{"compound": "splitting of SiHOCH(CH3)2* into CH3CH(CH3)O* + SiH* on the mixed silicon/titanium-terminated Ti5Si3(0001) surface", "method": "r2SCAN+rVV10//rev-vdW-DF2", "remark": "not checked against measurements; run without spin, with rev-vdW-DF2's change with spin added; the program warned about an electronic state", "ΔEr (each adsorbed species calculated separately) [eV]": -1.04}
{"compound": "the reaction cyclo[C(CH3)CH(O)CHCHCH]* + O* → cyclo[C(CH3)CH(O)CHCCH]* + OH* on Ir(100)", "method": "rev-vdW-DF2", "remark": "not checked against measurements", "ΔEr (each adsorbed species calculated separately) [eV]": 0.24}
{"compound": "HCN(ads) → CH(ads) + N(ads) on NbSi2(10-12) (Si termination, Cl precoverage 3.9 nm⁻²)", "system": "in-plane cell area 1.53 nm²", "method": "r2SCAN+rVV10//rev-vdW-DF2", "remark": "not checked against measurements", "ΔEr (each adsorbed species calculated separately) [eV]": -1.28}
{"compound": "the reaction SiH2Cl2* → SiHCl2* + H* on Si-terminated CoSi2(111) precovered with 2.7 Me-amd per nm²", "system": "1.49 nm² cell, Me-amd: N,N'-dimethylacetamidinate", "method": "rev-vdW-DF2", "remark": "not checked against measurements; the layer rearranges into a lower form than its reference; the layer has a lower arrangement that the search missed", "ΔEr (each adsorbed species calculated separately) [eV]": -0.65}
{"compound": "reaction CN* → C* + N* on Al/Co-terminated CoAl(110) precovered with 3.3 I per nm²", "system": "in-plane cell area 0.91 nm²", "method": "rev-vdW-DF2", "remark": "not checked against measurements", "ΔEr (each adsorbed species calculated separately) [eV]": 0.28}
{"compound": "HCOOH* → HCOO* + H* on Mo(321) precovered with 5.4 I/nm²", "system": "in-plane cell area 1.11 nm²", "method": "optB88-vdW//rev-vdW-DF2", "remark": "not checked against measurements; the layer rearranges into a higher form than its reference, and a lower one may exist", "ΔEr (each adsorbed species calculated separately) [eV]": -1.22}
{"compound": "fluorinated β-phase Ga2O3(010) with 11.6 F per square nanometre", "system": "ligand transfer F* + Zn(CH3)2 → CH3* + ZnF(CH3), which hands CH3 to a top Ga atom (originally bonded to 3 F and 2 O), surface area of 1.37 nm² per cell", "method": "HSE06-D3(BJ)//r2SCAN+rVV10", "remark": "not checked against measurements; the surface is metastable, as it has a lower form", "reaction energy to the adsorbed products, referenced to the separated reactants, excluding desorption [eV]": -1.73, "E_rxn for the most stable form of the surface found, isolated reactants to isolated products [eV]": -0.38}
{"compound": "splitting of adsorbed Al(CH3CH(CH2)CH3)2Cl into surface-bound Al(CH3CH(CH2)CH3)2 and one chlorine adatom on the aluminum-terminated (100) face of NiAl", "method": "r2SCAN+rVV10//rev-vdW-DF2", "remark": "this method puts whole depositions too far uphill", "ΔEr (each adsorbed species calculated separately) [eV]": -0.27}
{"compound": "(0001) surface of β-Si3N4 terminated by OH (6.0 nm⁻²) and NH (6.0 nm⁻²)", "system": "etch step (*N)2(*NH)Si(OH) + HF(g) + NH3(g) → (*N)(*NH)SiF(OH) + *NH + NH3(g) (HF breaking the Si-N back bond (to *N), with NH3 as the proton's relay), simulation cell of 1.50 nm²", "method": "HSE06-D3(BJ)//r2SCAN+rVV10 with a CCSD(T) cluster correction", "remark": "not checked against measurements; the surface is metastable, as it has a lower form", "overall reaction energy (isolated reactants to isolated products) [eV]": 0.06, "E(adsorbed products) − E(separated reactants) [eV]": -0.23}
{"compound": "SiH3Cl* dissociation into SiH2Cl* and H* on the Si-terminated (112) surface of tetragonal MoSi2 with 5.6 preadsorbed I atoms per nm²", "system": "in-plane cell area 1.24 nm²", "method": "optB88-vdW//rev-vdW-DF2", "remark": "not checked against measurements; the surface itself rearranges; the layer rearranges into a higher form than its reference, and a lower one may exist; an adsorbed state may be short-lived; the search may have missed a lower arrangement of the layer", "ΔEr (each adsorbed species calculated separately) [eV]": 0.19}
{"compound": "clean β-Mo2N(001) surface", "system": "etch step Cl2(g) → 2 Cl (each on 2 Mo) (Cl2 breaking its Cl-Cl bond), surface area of 1.44 nm² per cell", "method": "RPBE//r2SCAN+rVV10", "remark": "not checked against measurements; its electronic state is in doubt; r2SCAN+rVV10's magnetism here may be an artefact; the surface is metastable, as it has a lower form", "reaction energy ΔEr from the isolated reactants to the product [eV]": -4.49}
{"compound": "amorphous Zn2SiO4", "system": "reaction Zn-O + HF → Zn-F + H-O of one molecule with one Zn-O bond, at one 2.04 Å bond picked for a low transition state, with the attacked Zn bonded to 5 O, and the leaving O to 1 Si and 2 Zn at angles of 104° and 125° to the bond", "method": "PBE0-D3(BJ) on r2SCAN+rVV10 geometries", "remark": "the same calculation in r2SCAN+rVV10 missed its lab check on reaction energies; a learned potential made the glass; other bonds change too; the search is unsure in glasses with a metal; the molecule falls apart with no barrier", "net reaction energy E_rxn (reference: molecule in vacuum and empty glass matrix, negative values favorable) [eV]": -0.87}